Calculated properties

InGaZnO₄ in a low-density amorphous state at 5.53 g/cm³, O atom (of a hydroxyl; neighbours Ga at 1.93 Å (which has 4 O), In at 2.22 Å (5 O); H at 0.974 Å; 0.97 Å from the defect) at interstitial H (charge -1; as a hydroxyl; nearest metals In at 2.6 Å, Ga at 2.6 Å, Ga at 3.1 Å, In at 3.3 Å and Ga at 3.4 Å) by LAK ΔSCF on r2SCAN geometries (remark: a learned potential made the glass; metals trap two of the electrons, and in HSE06 such forms are almost never as stable as charge +1; without the cell's charged background, about 0.2 eV higher per unit of positive charge) → O 1s BE shift vs. mean O BE of the defect-free film 2.23 eV
alpha-quartz SiO2 (P3221), F on O's site next to Sn on Si's site, charge +1, atom: O with 1 Si at 1.63 Å and 1 Sn at 1.91 Å, 1.8 Å from the defect by r2SCAN ΔSCF (remark: such values missed their lab check) → O 1s binding energy shift with respect to the pristine bulk 0.53 eV, initial-state O 1s binding-energy shift with respect to the pristine crystal 1.29 eV, final-state contribution to the O 1s core-level shift relative to the perfect crystal -0.76 eV